Computed values

- rutile SnO₂ (P4₂/mnm), Au-on-Sn substitution, charge 0, spin 1/2, about C2h symmetry, nucleus: Au with 6 O at 2.01 to 2.20 Å, part of the defect and with the most spin: r2SCAN on HSE06 geometries (remark: transition-metal guests' couplings missed their lab check; the orbital term is left out, and may be large) isotropic part of the ¹⁹⁷Au hyperfine tensor -71.0 MHz, ¹⁹⁷Au anisotropic hyperfine coupling b (A_∥ = a + 2b) 18.4 MHz
- Si-I, defect pair of Au on a lattice site and S on a lattice site, charge +1, spin 1, about C3v symmetry, nucleus: Au with 3 Si at 2.40 Å and 1 S at 2.71 Å, part of the defect and with the most spin: HSE06 (remark: transition-metal guests' couplings missed their lab check; the ground state is unsure; the orbital term is left out, and may be large) isotropic part of the ¹⁹⁷Au hyperfine tensor -54.0 MHz, ¹⁹⁷Au anisotropic hyperfine coupling b (A_∥ = a + 2b) -11.2 MHz
- 3C-SiC, Au-on-Si substitution, 3C polytype, charge +1, spin 1, about C1 symmetry, nucleus: Au with 4 C at 2.10 to 2.12 Å, part of the defect, 2.12 Å from the atom with the most spin: PBEsol on HSE06 geometries (remark: transition-metal guests' couplings missed their lab check; the ground state is unsure; the orbital term is left out, and may be large) isotropic part of the ¹⁹⁷Au hyperfine tensor -33.3 MHz, ¹⁹⁷Au anisotropic hyperfine coupling b (A_∥ = a + 2b) -7.26 MHz